Formula	Symmetry	Method	Shear modulus (Hill average) [GPa]	Young's modulus (Hill average) [GPa]	Elastic constant C11 [GPa]	Elastic constant C12 [GPa]	Elastic constant C13 [GPa]	Elastic constant C33 [GPa]
BAl2N2As	P3m1	SevenNet-0 (machine-learned potential)	58.49	156.2	245.3	108.1	111.8	272.9